Calculated properties

| Crystal | Symmetry | System | Functional | Result |
|---|---|---|---|---|
| Gd3NiAlO7 | P63 | (11-20) surface | the study of adsorption in HSE06 (starting from r2SCAN's structures) | C adsorption energy (HSE06) 5.24 eV; energy of adsorption of H₂O from the Heyd–Scuseria–Ernzerhof (HSE06) functional -1.29 eV; difference in adsorption energy (C minus H₂O) at the HSE06 level 6.53 eV |
| RuIr2Zn9 | I4/mmm | (1112) surface | the study of adsorption in HSE06 (starting from r2SCAN's structures) | C adsorption energy (HSE06) 2.86 eV; energy of adsorption of CH₃ from the Heyd–Scuseria–Ernzerhof (HSE06) functional 0.83 eV; difference in adsorption energy (C minus CH₃) at the HSE06 level 2.03 eV |
| Ba₃Hf₅O₁₃ | Pmma | (0 0 1) surface | the study of adsorption in HSE06 (starting from r2SCAN's structures) | C adsorption energy (HSE06) 5.15 eV |